Within r2SCAN, a neutral missing oxygen atom in monoclinic BiAl(BO3)2 (C2) (oxygen-rich environment) is found to have an E_f of 4.88 eV.
Within r2SCAN, a neutral missing nitrogen atom in hexagonal Ca3InN3 (P63/m) (nitrogen-rich environment) is found to have an E_f of 0.83 eV.
A neutral missing nitrogen atom in monoclinic MgAlSiN3 (Cc) (nitrogen-rich environment) was studied in r2SCAN, where its E_f equals 5.61 eV.
Within r2SCAN, a neutral O vacancy in calcite-type InBO3 (R-3c) (O-rich) is found to have an E_f of 5.90 eV.
A neutral missing nitrogen atom in orthorhombic Hf3BN2 (Immm) (nitrogen-rich environment) was studied in r2SCAN, where its E_f equals 3.69 eV.
Within r2SCAN, a neutral missing manganese atom in trigonal MnCo2Ga3 (P-3m1) (manganese-rich environment) is found to have an E_f of -0.17 eV.
A neutral missing nitrogen atom in monoclinic Mg2NbN3 (C2/c) (nitrogen-rich environment) was studied in r2SCAN, where its E_f equals 3.61 eV.
Within r²SCAN+rVV10, a neutral missing tellurium atom in cubic Zn3BeTe4 (P-43m) (tellurium-rich environment) is found to have an E_f of 3.44 eV.